First-principles data

Crystal; Case; Method; Remark; Mean electronic dielectric constant
P42/nmc tetragonal Hf0.5Zr0.5O2 containing 12.5% titanium on the metal sites; Hf14Zr14Ti4O64 SQS supercell, one configuration, matched to the polar phase's (001) plane at +2% biaxial strain, own lowest-energy orientation; r²SCAN+rVV10; "not checked against measurements; the tetragonal cell is distorted, and is tetragonal only on average"; 4.98
tetragonal (P42/nmc) Hf0.5Zr0.5O2:Ga with Ga at a cation-site fraction of 12.5% and compensating V_O at an O-site fraction of 3.12%; Hf14Zr14Ga4O62 SQS supercell, one configuration, matched to the polar phase's (001) plane at -2% biaxial strain, own lowest-energy orientation; GGA-PBEsol; "not checked against measurements; the tetragonal cell is distorted, and is tetragonal only on average"; 5.22
monoclinic ZrO2, space group P21/c, doped with iron (18.8% of cation sites) and containing 4.69% compensating oxygen vacancies; zero external stress, random alloy modelled by one Zr26Fe6O61 SQS; HSE; "not checked against measurements; an electronic state is unsure"; 4.55
Pca2₁ HfO2 with 3.12% Sc on cation sites and 1.56% F on anion sites; zero external stress, random alloy modelled by one Hf31ScO63F SQS; r²SCAN; not checked against measurements; 4.67
monoclinic ZrO2, space group P21/c, doped with manganese (9.38% of cation sites) and containing 4.69% compensating oxygen vacancies; zero external stress, random alloy modelled by one Zr29Mn3O61 SQS; HSE; not checked against measurements; 4.40
tetragonal P42/nmc HfO2 co-doped with Ta on 6.25% of cation sites and N on 3.12% of anion sites; zero external stress, random alloy modelled by one Hf30Ta2O62N2 SQS; r²SCAN+rVV10; "not checked against measurements; the tetragonal cell is distorted, and is tetragonal only on average"; 4.85
P42/nmc tetragonal ZrO2 containing 9.38% titanium on the metal sites; zero external stress, random alloy modelled by one Zr29Ti3O64 SQS; DFT-LDA; "not checked against measurements; the cell is held, and may deform if free"; 5.71
(Sc, Ta)-codoped t-Hf0.5Zr0.5O2 (P42/nmc) with dopants on 6.25% and 6.25% of cation sites, respectively; zero external stress, random alloy modelled by one Hf14Zr14Sc2Ta2O64 SQS; HSE; not checked against measurements; 4.61
tetragonal (P42/nmc) Hf0.5Zr0.5O2 with La on 3.12% of the cation sites, Al on 3.12% of the cation sites and compensating vacancies on 1.56% of the O sites; stress-free, one quasi-random Hf15Zr15LaAlO63 cell; r²SCAN; "not checked against measurements; the tetragonal cell is distorted, and is tetragonal only on average; the cell is held, and may deform if free"; 4.86
tetragonal (P42/nmc) ZrO2 with Ca on 3.12% of the cation sites and compensating vacancies on 1.56% of the O sites; clamped to the polar phase's (001) plane at -2% biaxial strain, in its own lowest orientation, one quasi-random Zr31CaO63 cell; r²SCAN+rVV10; not checked against measurements; 5.06
tetragonal (P42/nmc) HfO2:Mn with Mn at a cation-site fraction of 3.12% and compensating V_O at an O-site fraction of 1.56%; zero external stress, random alloy modelled by one Hf31MnO63 SQS; DFT-LDA; "not checked against measurements; the cell is held, and may deform if free"; 5.23
P42/nmc HfO2 containing 6.25 cation% Y, compensating O vacancies on 1.56% and further uncompensated O vacancies on 3.12% of the O sites; zero external stress, random alloy modelled by one Hf30Y2O61 SQS; DFT-LDA; "not checked against measurements; the cell is held, and may deform if free"; 5.58
P21/c HfO2 with 12.5% of the cations replaced by Lu and 12.5% by Nb; zero external stress, random alloy modelled by one Hf24Lu4Nb4O64 SQS; r²SCAN; not checked against measurements; 4.72
P21/c HfO2 with 3.12% of the cations replaced by Si and 3.12% by Sn; zero external stress, random alloy modelled by one Hf30SiSnO64 SQS; DFT-LDA; not checked against measurements; 4.94
monoclinic (P21/c) Hf0.5Zr0.5O2 with Y on 3.12% of the cation sites, Ga on 3.12% of the cation sites and compensating vacancies on 1.56% of the O sites; stress-free, one quasi-random Hf15Zr15YGaO63 cell; HSE; not checked against measurements; 4.32
Hf0.5Zr0.5O2 (Pca2₁) doped with Ti at 6.25% of the cation sublattice; zero external stress, random alloy modelled by one Hf15Zr15Ti2O64 SQS; HSE; not checked against measurements; 4.63